Q: What does HSE06 on r²SCAN geometries give for an O atom (bonded to 2 Ga and 1 Zn; to 2 Ga and 2 Zn without the defect; 2.86 Å from the defect) at an O vacancy holding two H (charge 0; as two H on metals; the missing O was bonded to 2 Ga and 1 Zn; nearest metals Ga at 1.7 Å, Ga at 2.9 Å, Ga at 3.1 Å, Zn at 3.6 Å and Ga at 3.7 Å) in amorphous gallium-zinc oxide (1:1 Ga:Zn) (remark: such values missed their lab check; a learned potential made the glass; includes a lasting rearrangement of the glass)?
A: The quadrupole coupling C_Q of ¹⁷O is -3.00 MHz.

Q: What does HSE06 on r²SCAN geometries give for an O atom (neighbours Ga at 1.84 Å (which has 4 O), In at 2.03 Å (4 O), In at 2.23 Å (4 O); 3.54 Å from the defect) at an O vacancy (charge 0; the missing O was bonded to 1 In and 2 Ga; nearest metals In at 1.6 Å, Ga at 1.7 Å, Ga at 2.4 Å, Ga at 3.2 Å and Ga at 3.7 Å) in amorphous In-Ga oxide (In:Ga = 1:2) (remark: such values missed their lab check; a learned potential made the glass)?
A: The quadrupole coupling C_Q of ¹⁷O is 6.44 MHz and the field-gradient asymmetry η is 0.43.

Q: What does r²SCAN with semicore states give for an O atom (bonded to 2 Ga and 1 Zn at 1.79 to 2.12 Å) in amorphous gallium-zinc oxide (1:5 Ga:Zn) (defect-free, quenched sample 5) (remark: such values missed their lab check; a learned potential made the glass)?
A: The quadrupole coupling C_Q of ¹⁷O is 5.20 MHz.

Task: estimate the LAK on r²SCAN geometries result for an O atom (neighbours Ga at 1.82 Å (which has 4 O), Ga at 1.89 Å (4 O), In at 2.18 Å (6 O); 3.84 Å from the defect) at an O vacancy holding one H (charge +1; as H on metal; the missing O was bonded to 1 In and 2 Ga; nearest metals Ga at 1.6 Å, In at 2.2 Å, Ga at 2.8 Å, In at 3.4 Å and Ga at 3.6 Å) in amorphous indium-gallium oxide (1:1 In:Ga) (remark: such values missed their lab check; a learned potential made the glass; includes a lasting rearrangement of the glass).
Answer: quadrupole coupling C_Q of ¹⁷O 3.37 MHz and field-gradient asymmetry η 0.59

Task: estimate the HSE06 on r²SCAN geometries result for an O atom (bonded to 2 Ga; 3.53 Å from the defect) at interstitial H (charge -1; as a hydroxyl; nearest metals Ga at 2.4 Å, In at 2.7 Å, Ga at 3.0 Å, Ga at 3.3 Å and Ga at 3.4 Å) in amorphous multicomponent oxide with In, Ga and Zn cations in a mole ratio of 1:4:1 (remark: such values missed their lab check; a learned potential made the glass; metals trap two of the electrons, and in HSE06 such forms are almost never as stable as charge +1; includes a lasting rearrangement of the glass).
Answer: quadrupole coupling C_Q of ¹⁷O -5.57 MHz

Q: What does r2SCAN give for an O atom (bonded to 1 In and 3 Zn; 3.66 Å from the defect) at an O vacancy (charge +2; the missing O was bonded to 2 In and 2 Zn; nearest metals In at 2.4 Å, Zn at 2.5 Å, Zn at 2.7 Å, In at 2.8 Å and Zn at 2.9 Å) in amorphous In-Zn oxide (In:Zn = 1:2) (remark: such values missed their lab check; a learned potential made the glass; includes a lasting rearrangement of the glass; the sign means little, as η is near 1)?
A: The quadrupole coupling C_Q of ¹⁷O is -2.64 MHz and the field-gradient asymmetry η is 0.99.

Q: What does r2SCAN give for an O atom (bonded to 1 In and 2 Ga; 3.97 Å from the defect) at an O vacancy holding one H (charge -1; as H on metal; the missing O was bonded to 3 Ga; nearest metals Ga at 2.0 Å, Ga at 2.2 Å, Ga at 2.2 Å, Ga at 3.4 Å and In at 3.5 Å) in amorphous In-Ga oxide (In:Ga = 1:5) (remark: such values missed their lab check; a learned potential made the glass; it may ionize in a larger cell; metals trap two of the electrons, and in HSE06 such forms are almost never as stable as charge +1)?
A: The quadrupole coupling C_Q of ¹⁷O is 4.81 MHz and the field-gradient asymmetry η is 0.23.

Task: estimate the r2SCAN result for an O atom (bonded to 3 Ga; 2.34 Å from the defect) at interstitial H (charge +1; as a hydroxyl; nearest metals Zn at 2.4 Å, Zn at 2.5 Å, Ga at 2.6 Å, Zn at 2.7 Å and Ga at 3.0 Å) in amorphous gallium-zinc oxide (2:1 Ga:Zn) (remark: such values missed their lab check; a learned potential made the glass; includes a lasting rearrangement of the glass).
Answer: quadrupole coupling C_Q of ¹⁷O 6.29 MHz and field-gradient asymmetry η 0.44

Task: estimate the LAK on r²SCAN geometries result for an O atom (bonded to 3 In and 1 Ga at 1.87 to 2.43 Å) in amorphous indium-gallium oxide (2:1 In:Ga) (defect-free, quenched sample 8) (remark: such values missed their lab check; a learned potential made the glass).
Answer: quadrupole coupling C_Q of ¹⁷O -2.88 MHz

Task: estimate the HSE06 on r²SCAN geometries result for an O atom (bonded to 1 Ga and 2 Zn; 3.78 Å from the defect) at interstitial H (charge -1; as a hydroxyl; nearest metals Ga at 2.5 Å, Zn at 2.6 Å, Ga at 2.7 Å, Zn at 2.7 Å and Zn at 2.7 Å) in amorphous gallium-zinc oxide (1:2 Ga:Zn) (remark: such values missed their lab check; a learned potential made the glass; metals trap two of the electrons, and in HSE06 such forms are almost never as stable as charge +1).
Answer: quadrupole coupling C_Q of ¹⁷O 5.00 MHz

Task: estimate the r2SCAN result for an O atom (bonded to 2 In, 1 Ga and 1 Zn; 3.06 Å from the defect) at an O vacancy holding one H (charge -1; as H on metal; the missing O was bonded to 2 In and 2 Ga; nearest metals Ga at 1.6 Å, Ga at 1.7 Å, In at 2.5 Å, In at 2.9 Å and In at 3.5 Å) in amorphous multicomponent oxide with In, Ga and Zn cations in a mole ratio of 3:2:1 (remark: such values missed their lab check; a learned potential made the glass; metals trap two of the electrons, and in HSE06 such forms are almost never as stable as charge +1; includes a lasting rearrangement of the glass).
Answer: quadrupole coupling C_Q of ¹⁷O -2.64 MHz and field-gradient asymmetry η 0.43

Task: estimate the r²SCAN with semicore states result for an O atom (bonded to 2 In and 1 Ga at 1.87 to 2.21 Å) in amorphous In-Ga-Zn oxide (In:Ga:Zn = 2:1:3) (defect-free, quenched sample 6) (remark: such values missed their lab check; a learned potential made the glass).
Answer: quadrupole coupling C_Q of ¹⁷O 4.96 MHz

Q: What does LAK on r²SCAN geometries give for an O atom (bonded to 4 In at 2.10 to 2.27 Å) in amorphous InGaZnO<sub>4</sub> cooled from the melt at 3 K/ps (defect-free, quenched sample 6) (remark: such values missed their lab check; a learned potential made the glass)?
A: The quadrupole coupling C_Q of ¹⁷O is 0.86 MHz.

Task: estimate the HSE06 on r²SCAN geometries result for an O atom (bonded to 1 In, 2 Ga and 1 Zn; 2.55 Å from the defect) at an O vacancy (charge 0; the missing O was bonded to 1 In and 2 Ga; nearest metals Ga at 1.5 Å, In at 1.9 Å, Ga at 2.4 Å, Ga at 3.3 Å and Ga at 3.7 Å) in amorphous multicomponent oxide with In, Ga and Zn cations in a mole ratio of 2:3:1 (remark: such values missed their lab check; a learned potential made the glass).
Answer: quadrupole coupling C_Q of ¹⁷O -2.15 MHz

Task: estimate the r2SCAN result for an O atom (bonded to 4 In; 3.11 Å from the defect) at interstitial H (charge +1; as a hydroxyl; nearest metals In at 2.6 Å, In at 2.6 Å, In at 2.6 Å, In at 2.8 Å and Zn at 2.8 Å) in amorphous In-Zn oxide (In:Zn = 5:1) (remark: such values missed their lab check; a learned potential made the glass; includes a lasting rearrangement of the glass).
Answer: quadrupole coupling C_Q of ¹⁷O 2.84 MHz and field-gradient asymmetry η 0.20

Task: estimate the HSE06 on r²SCAN geometries result for an O atom (bonded to 1 In and 3 Zn; 3.93 Å from the defect) at an O vacancy with one H 3.6 Å away (charge -1; as H on metal; the missing O was bonded to 2 In and 1 Zn; the metals nearest to the vacant site are In at 1.6 Å, In at 2.1 Å, In at 2.2 Å, Zn at 2.6 Å and Zn at 3.1 Å) in amorphous multicomponent oxide with In, Ga and Zn cations in a mole ratio of 3:1:1 (remark: such values missed their lab check; a learned potential made the glass; it may ionize in a larger cell; metals trap two of the electrons, and in HSE06 such forms are almost never as stable as charge +1; the sign means little, as η is near 1).
Answer: quadrupole coupling C_Q of ¹⁷O -2.54 MHz

Task: estimate the r²SCAN with semicore states result for an O atom (bonded to 2 In and 2 Zn at 2.01 to 2.42 Å) in amorphous indium-zinc oxide (2:1 In:Zn) (defect-free, quenched sample 7) (remark: such values missed their lab check; a learned potential made the glass).
Answer: quadrupole coupling C_Q of ¹⁷O -4.44 MHz

Task: estimate the LAK on r²SCAN geometries result for an O atom (bonded to 2 Ga; to 2 Ga and 1 Zn without the defect; 1.61 Å from the defect) at interstitial H (charge -1; as a hydroxyl; nearest metals Ga at 2.3 Å, Ga at 2.4 Å, Ga at 2.6 Å, Zn at 2.7 Å and Ga at 3.1 Å) in amorphous gallium-zinc oxide (5:1 Ga:Zn) (remark: such values missed their lab check; a learned potential made the glass; metals trap two of the electrons).
Answer: quadrupole coupling C_Q of ¹⁷O -5.45 MHz

Q: What does LAK on r²SCAN geometries give for an O atom (bonded to 2 In and 2 Zn; 3.26 Å from the defect) at an O vacancy holding one H (charge -1; as H on metal; the missing O was bonded to 1 In and 2 Zn; nearest metals Zn at 1.9 Å, Zn at 2.0 Å, In at 2.4 Å, In at 2.7 Å and Zn at 2.8 Å) in amorphous multicomponent oxide with In, Ga and Zn cations in a mole ratio of 5:1:6 (remark: such values missed their lab check; a learned potential made the glass; metals trap two of the electrons, and in HSE06 such forms are almost never as stable as charge +1)?
A: The quadrupole coupling C_Q of ¹⁷O is 1.60 MHz.

Q: What does HSE06 on r²SCAN geometries give for an O atom (bonded to 3 Ga; 2.86 Å from the defect) at an O vacancy holding two H (charge 0; as two H on metals; the missing O was bonded to 3 Ga; nearest metals Ga at 1.8 Å, Ga at 1.9 Å, Ga at 2.0 Å, Ga at 2.8 Å and Ga at 3.2 Å) in Ga<sub>2</sub>O<sub>3</sub> with an amorphous structure (remark: such values missed their lab check; a learned potential made the glass)?
A: The quadrupole coupling C_Q of ¹⁷O is 6.87 MHz.

Q: What does r2SCAN give for an O atom (bonded to 4 Zn; 3.73 Å from the defect) at interstitial H (charge -1; as a hydroxyl; nearest metals Zn at 2.5 Å, Zn at 2.5 Å, Zn at 2.5 Å, Zn at 2.6 Å and Zn at 3.1 Å) in amorphous In-Zn oxide (In:Zn = 1:5) (remark: such values missed their lab check; a learned potential made the glass; it may ionize in a larger cell; metals trap two of the electrons, and in HSE06 such forms are almost never as stable as charge +1)?
A: The quadrupole coupling C_Q of ¹⁷O is 3.06 MHz and the field-gradient asymmetry η is 0.23.

Q: What does LAK on r²SCAN geometries give for an O atom (bonded to 3 In; 2.78 Å from the defect) at interstitial H (charge +1; as a hydroxyl; nearest metals In at 2.5 Å, In at 2.6 Å, In at 2.7 Å, In at 2.8 Å and In at 2.9 Å) in In<sub>2</sub>O<sub>3</sub> with an amorphous structure (remark: such values missed their lab check; a learned potential made the glass; the sign means little, as η is near 1)?
A: The quadrupole coupling C_Q of ¹⁷O is -4.35 MHz.